Calculated properties

DFT-r2SCAN predicts that tantalum tungsten oxide (TaWO5) in C2/c, monoclinic has a volume per atom of 12.1 Å^3/atom.
DFT-PBEsol gives InAlPAs in P3m1, trigonal a formation enthalpy of -0.33 eV/atom.
DFT-r2SCAN predicts that Nb2AlN in P63/mmc has a volume per atom of 13.9 Å^3/atom.
SevenNet-0 (machine-learned potential) gives hafnium titanium chromium nitride (HfTi2Cr2N5) in R3m, rhombohedral ((10-10) in-plane biaxial strain of -3.6%) a volume per atom of 9.5 Å^3/atom.